formula, symmetry, system, experiment, theory, remark, result
Y-Ni compound Y₈Ni, #189, -, -, PBEsol, -, E_form -0.09 eV/atom
TaSn, P213, -, -, r2SCAN, -, E_form 0.05 eV/atom
Mo-Co compound MoCo₃, #59, "(100) face, 8.0 Å thick", -, SevenNet-0 (machine-learned potential), -, surface energy σ 2.41 J/m^2
Nb-W compound Nb₂W₅, #166, "(0001) face, 19.3 Å thick", -, r2SCAN, -, mean nearest-neighbour distance 2.687 Å; slab thickness d between the centres of the outermost atoms 18.00 Å; shortest interatomic contact 2.514 Å
cesium rhodium selenide CsRhSe₂, #164, "(112̄0) face, 11.6 Å thick", -, HSE06, -, VBM depth below vacuum 3.48 eV
titanium iron phosphide TiFeP, #189, -, -, PBEsol, -, density of states within about 0.4 eV of the Fermi energy 0.750 states/eV per atom
Cu-Au-Sn compound CuAu₅Sn₄, #79, "(110) face, 17.8 Å thick", -, BLYP, -, density of states within about 0.2 eV of the Fermi energy 0.388 states/eV per atom
BaPtGaSnGe, Aem2, -, -, optB88-vdW, -, density of states within about 0.4 eV of the Fermi energy 0.366 states/eV per atom
Hg₂S₅Se₃Zn₆, #160, "neutral missing sulfur atom (site 1 of 5), 48-atom supercell", -, r2SCAN+rVV10, -, theoretical max. energy gap near EF 0.326 eV; theoretical energy separation between the highest filled and lowest empty states 0.326 eV
BaAgHgGa3, P63/mmc, -, -, PBEsol, -, density of states within about 0.4 eV of the Fermi energy 0.357 states/eV per atom; arithmetic mean of the Voigt and Reuss shear moduli 26.99 GPa; polycrystalline Young's modulus (Hill) 70.10 GPa; maximum phonon frequency at Γ (simulation cell) 195.6 cm⁻¹; isotropic Poisson ratio (VRH) 0.298; longitudinal sound velocity vl (polycrystalline) 3.369 km/s
Ir-Co-Ni compound Ir₂CoNi, -, "(100)-oriented slab, approximately 7 Å thick, with Fe on the outermost Co sites", -, HSE06, doubtful, net magnetic moment μ 1.08 μB/atom
titanium cobalt silicide TiCoSi, #189, "cadmium on the titanium site, 1 in every 9 substituted", -, HSE06, "doubtful: the average over energy may be far from the value at the Fermi level itself, and can even change the other way", density of states within about 0.4 eV of the Fermi energy 0.346 states/eV per atom
Sr-Pd compound Sr₂Pd, #140, "(100) face, 14.9 Å thick", -, SCAN+rVV10, -, theoretical band gap Eg 0.00 eV
TlMnCl₃ (thallium manganese chloride), #62, "(001) face, 21.7 Å thick", -, PBEsol, -, VBM depth below vacuum 5.31 eV
strontium indium arsenide Sr₂InAs₂, #36, "(100) face, 6.5 Å thick", -, r2SCAN, -, work function 3.22 eV
TiAl, R-3m, -, "TiAl (L10 (γ), P4/mmm): formation enthalpy = -75.3 kJ/mol (298 K)", HSE06, doubtful: it includes the strain energy of another functional's geometry, E_form -0.10 eV/atom
AuS₂Sb(010), #2, 11.6 Å thick, -, MGGAC, -, theoretical band gap Eg 1.15 eV
Sc2S, P4/nmm, "(101) surface, 10.1 Å film", -, MS-PBEl, -, work function 3.32 eV
Sr-Cu compound Sr₂Cu, #62, -, -, PBEsol, -, softest optical mode frequency at q = 0 (negative if unstable) 22.78 cm⁻¹
Au₃S₂Se₂Ta, #35, -, -, r2SCAN, -, E_form -0.39 eV/atom
U-Hg compound UHg₂, #191, "(112̄0) face, 10.1 Å thick", -, MS-B86bl, doubtful: it includes the strain energy of another functional's geometry, surface energy σ 0.91 J/m^2
Co₄GeMn₄Sn₃Ti₄, #215, -, -, r2SCAN+rVV10, doubtful: the gap is so narrow that the bands may be inverted, mh* (harmonic average over directions) 0.412 m_e
As₂Co₂CuO₈(001), #2, 6.2 Å thick, -, HISS, doubtful: it includes the strain energy of another functional's geometry, surface energy σ 0.36 J/m^2
Ba₂PSbSn(010), #11, 4.6 Å thick, -, HSE06, -, VBM depth below vacuum 3.95 eV